Simulation summary

Crystal & Symmetry & Case & Method & Remark & Result \\
\hline
Zn diffusion along the coincidence interface of Cu(001) with TiN(001) & - & matched at 13:9 surface cells, rotated by 33.7°, TiN strained by 1.5% and 1.5% & RPBE & the same calculation in r2SCAN missed its lab check; an idealized interface & segregation energy from its most stable site in bulk Cu (negative if bound) -0.10 eV \\
Mg3CdTe4 & P-43m & substitutional Cr impurity at the Mg site (CrMg), an ordered alloy & DD-RSH-CAM & - & distance from the Cr atom to its nearest neighbour, Te (charge +1) 2.71 Å; displacement of the Cr atom from the lattice site (charge +1) 0.10 Å; distance from the Cr atom to its nearest neighbour, Te (charge 0) 2.79 Å; displacement of the Cr atom from the lattice site (charge 0) 0.01 Å; distance from the Cr atom to its nearest neighbour, Te (charge -1) 2.81 Å; displacement of the Cr atom from the lattice site (charge -1) 0.01 Å \\
α-cristobalite SiO2(101) surface with 4.9 single silanol groups per nm² & - & band of the O-H stretch of weakly hydrogen-bonded OH bonded to Si (the lower in wavenumber of 2 such; one mode per cell) at the reacting site before the step Hf-O-H* + TiCl4 → Hf-O-TiCl3* + HCl (earlier: HfCl4 binds at O-H and loses Cl as HCl, then H2O replaces the grafted group's Cl with OH, releasing HCl (three times)), 1.6 nm² cell & DFT (PBEsol) & not checked against measurements & infrared intensity (per cell, field normal to the surface) 14 km/mol \\
single interstitial Pt atom in a-Zr41Si11N48 & - & relaxed from the largest voids, mean over sites & PBEsol on r2SCAN geometries & not checked against measurements; a learned potential made the glass & solution energy (against bulk Pt) -0.62 eV \\
rearranged form of bare monoclinic HfO2(001), then modified (O replaced by 2 Cl: 5.7 per nm²) & - & recoil ejection of HfCl from the surface, kick along the outward normal to the group HfCl as a whole, which has 2 Hf-O and 3 Hf-Cl bonds to the surface and whose Hf lies 2.26 Å below the highest atom, 1.06 nm² cell at 0 K, one trajectory after a recoil of 10.42 eV, the departing fragment being the kicked atoms with any ligands that hung on them, less any that have broken away & r2SCAN molecular dynamics & may be off, as the trajectory didn't conserve energy well & magnetic moment within the departing fragment's atomic spheres (at 344.74 fs) 0.00 μB; magnetic moment within the departing fragment's atomic spheres (at 553.18 fs) 0.00 μB; magnetic moment within the departing fragment's atomic spheres (at 734.17 fs) 0.00 μB; magnetic moment within the departing fragment's atomic spheres (at 863.11 fs) 0.00 μB; magnetic moment within the departing fragment's atomic spheres (at 960.09 fs) 0.00 μB \\
Ga7AlAs8 & F-43m & substitutional Nb impurity at the Ga site (NbGa), an ordered alloy, on the 4a site with 4 As neighbours at a mean 2.46 Å & DD-RSH-CAM & - & distance from the Nb atom to its nearest neighbour, As (charge +1) 2.50 Å; displacement of the Nb atom from the lattice site (charge +1) 0.09 Å; distance from the Nb atom to its nearest neighbour, As (charge 0) 2.51 Å; displacement of the Nb atom from the lattice site (charge 0) 0.04 Å \\
B on Si's site with added H near the interface of SiO2 on Si(001) (model 2) & - & 8.0 Å into the Si from interface 1 & DFT (r2SCAN) & one site in one model; one charge is only metastable; the passivant doesn't stay bonded at the defect; its depth differs with its charge; the same calculation in HSE06 missed its lab check & transition level above valence band of Si (0/-2) 1.12 eV; transition level above valence band of Si (-1/-2) 1.22 eV \\
amorphous multicomponent oxide with In, Ga and Zn cations in a mole ratio of 1:3:2 & - & Ga atom (bonded to 4 O; 2.39 Å from the defect) at interstitial H (charge +1; as a hydroxyl; nearest metals Ga at 2.4 Å, In at 2.5 Å, In at 2.5 Å, Zn at 2.7 Å and Ga at 2.9 Å) & LAK on r2SCAN geometries & such values missed their lab check; a learned potential made the glass & quadrupole coupling C_Q of ⁷¹Ga 19.1 MHz \\